{"compound": "C", "space_group": "Fd-3m", "system": "Hg on C's site, charge -1, spin 1/2, about C3v symmetry, nucleus: C with 4 C at 1.49 to 1.57 Å, 1.49 Å from the atom with the most spin, mean of 3 alike", "method": "r²SCAN on HSE06 geometries", "remark": "in a test radical the isotropic part was over 25% off the all-electron value", "isotropic ¹³C hyperfine coupling constant [MHz]": -19.4, "dipolar ¹³C hyperfine coupling constant T (A∥ = a_iso + 2T) [MHz]": -0.74}
{"compound": "zinc-blende carborundum", "system": "defect pair of a C vacancy and a B dopant on a C site, 3C polytype, charge 0, spin 1/2, about Cs symmetry, nucleus: C with 4 Si at 1.86 to 1.90 Å, 4.83 Å from the atom with the most spin, mean of 2 alike", "method": "HSE06", "isotropic ¹³C hyperfine coupling constant [MHz]": 20.1, "dipolar ¹³C hyperfine coupling constant T (A∥ = a_iso + 2T) [MHz]": 3.44, "site spin magnetisation (Voronoi-cell integration) [electrons]": 0.034, "s-orbital spin population in the atom's PAW sphere [electrons]": 0.003, "p-projected spin magnetization within the atom's PAW sphere [electrons]": 0.017}